Simulation summary

Compound & Symmetry & System & Functional & Remark & Distance from the K atom to its nearest neighbour, O (charge +1) [Å] & Displacement of the K atom from the lattice site (charge +1) [Å] & Distance from the K atom to its nearest neighbour, O (charge -1) [Å] & Displacement of the K atom from the lattice site (charge -1) [Å] & Distance from the K atom to its nearest neighbour, O (charge -2) [Å] & Displacement of the K atom from the lattice site (charge -2) [Å] \\
\hline
ordered Hf0.5Zr0.5O2 & P-1, No. 2 & substitutional K impurity at the Zr site, atomically ordered alloy & DFT (r2SCAN) & this charge state isn't settled & 2.32 & 0.93 & 2.33 & 0.20 & 2.33 & 0.20 \\